Formula  Symmetry  Case  Method  Remark  Result
amorphous gallium-zinc oxide (1:1 Ga:Zn)  -  O atom (bonded to 4 Zn; 3.22 Å from the defect) at an O vacancy holding one H (charge -1; as H on metal; the missing O was bonded to 2 Ga and 2 Zn; nearest metals Ga at 1.1 Å, Ga at 1.7 Å, Zn at 2.3 Å, Zn at 2.4 Å and Zn at 3.5 Å)  r²SCAN  not checked against measurements; a learned potential made the glass; metals trap two of the electrons; without the cell's charged background, about 0.2 eV higher per unit of positive charge; with the core hole its sign may differ  initial-state O 1s core-level shift (CLS) from the mean O binding energy in the defect-free film -0.01 eV; defect-induced initial-state shift in the O 1s binding energy of the same atom 0.16 eV
niobium monophosphide  I4_1md  unsupported (112) film with a thickness of 1.09 nm, made, asymmetric slab of 10 atomic layers, ordered H adlayer of 3.4 atoms/nm² on the Nb-terminated top surface, T = 300 K, transport along [11-1]  PBEsol on rescaled r²SCAN geometries  not checked against measurements; functionals differ widely on its moments  ballistic conductance per unit width 2.52 G₀/nm; ballistic conductance per unit cross-sectional area 0.180 ×10¹⁵ S/m²; ballistic conductance per area normalized to the bulk value 4.69; conductivity relative to bulk at the same constant relaxation time 2.68; ballistic conductance relative to the clean film along the same crystal direction 1.06